Calculated properties

At the rVV10 level, ZrSi$_3$C$_2$Ge$_2$ [P3m1] shows an average DOS within approximately ±0.2 eV of the Fermi level of 0.316 states/eV per atom.

According to LDA, ordered Nb$_{0.5}$Ta$_{0.5}$C [P4/mmm] has an average DOS within approximately ±0.2 eV of the Fermi level of 0.330 states/eV per atom and a mean Fermi velocity ⟨v$_F$⟩ of 8.590 10⁵ m/s.

According to PBE+D3(BJ), SbNbP2Cl2 [P-6m2] (at 0.5 GPa) has an average DOS within approximately ±0.2 eV of the Fermi level of 0.502 states/eV per atom.

According to TPSS, C54 titanium disilicide [Fddd] has an average DOS within approximately ±0.2 eV of the Fermi level of 0.365 states/eV per atom.

At the rev-vdW-DF2 level, ZrHfInC [P-6m2] shows an average DOS within approximately ±0.2 eV of the Fermi level of 0.271 states/eV per atom.

According to optB88-vdW, NiAs-type titanium monosulfide has an average DOS within approximately ±0.2 eV of the Fermi level of 0.628 states/eV per atom and a mean Fermi velocity ⟨v$_F$⟩ of 2.617 10⁵ m/s.

At the LDA level, Pb$_3$GeSn$_2$ [Cm] shows an average DOS within approximately ±0.2 eV of the Fermi level of 0.134 states/eV per atom.

According to WC, AlCo$_3$ [P-6m2] has an average DOS within approximately ±0.2 eV of the Fermi level of 0.784 states/eV per atom, a mean Fermi velocity ⟨v$_F$⟩ of 2.974 10⁵ m/s, a spin polarization around the Fermi energy of -37.39 % and a largest local spin magnetic moment μ$_{spin}$ of 1.700 μB.